one He atom on free-standing graphene with a four-atom hole (one C and its three neighbours) by rev-vdW-DF2 on r²SCAN+rVV10 geometries (remark: r2SCAN+rVV10 missed its lab check on the few such cases measured; partly strain, at r2SCAN+rVV10's lattice constant) → energy relative to the free gas (at the transition state for passing through) 0.68 eV, barrier to pass through the sheet from its physisorption well 0.70 eV
one He atom on free-standing monolayer 1H-MoSe2 with one Se vacancy in the upper face by HSE06-D3(BJ) on r²SCAN+rVV10 geometries (remark: r2SCAN+rVV10 missed its lab check on the few such cases measured; partly strain, at r2SCAN+rVV10's lattice constant) → energy relative to the free gas (at the transition state for passing through) 4.52 eV, barrier to pass through the sheet from its physisorption well on the upper side 4.56 eV
one HF molecule on free-standing monolayer 1H-MoS2 with a hole of one ring (three Mo and three S columns) by r²SCAN+rVV10 (remark: r2SCAN+rVV10 missed its lab check on the few such cases measured; the empty sheet may be in a higher spin state; one such state, which may not be the lowest) → energy relative to the free gas (dissociated and chemisorbed) -2.29 eV